Simulation summary

When Br2ClCsPb (space group P4/mmm, No. 123) (-4.5% uniaxial strain along [100], other dimensions held) is calculated with DFT (PBE), the nearest-neighbor distance averaged over all atoms is 3.113 Å, the shortest Br–X distance (X in the first shell) is 2.806 Å and the longest center-to-vertex distance in the Br coordination polyhedron is 3.027 Å.
We ran DFT (r2SCAN) on the tungsten ruthenium nitride WRuN (space group P4/nmm, No. 129) (-2.4% uniaxial strain along [100]) and found that its volume is 11 Å³/atom.